Calculated properties

r²SCAN gives tetragonal YCo2Ge2 (#139) a mean net atomic charge of Y from Bader analysis of 1.74 e, a mean net atomic charge of Co from Bader analysis of -0.30 e and a mean net atomic charge of Ge from Bader analysis of -0.57 e.
r²SCAN predicts that rhombohedral barium hexafluorogermanate (BaGeF6) (#166) has an energy separation ΔE to the next valence band of 0.41 eV.
r²SCAN predicts that monoclinic SrCaLaSbO6 (#7) has a Ca quadrupolar coupling constant C_Q (absolute value) of 0.609 MHz, a highest zero-field quadrupole resonance frequency of the Ca nuclei of 0.118 MHz, an electric field gradient V_zz at La of -12.3 ×10²¹ V/m², a La-site field-gradient asymmetry parameter of 0.32, a La quadrupolar coupling constant C_Q (absolute value) of 61.4 MHz and a highest zero-field quadrupole resonance frequency of the La nuclei of 13.0 MHz.
r2SCAN+U+rVV10 gives triclinic C12H24Ba2Cl2N4NiO18 (#2) a distance to the convex hull of 126 meV/atom and a mass per unit volume of 2.29 g/cm³.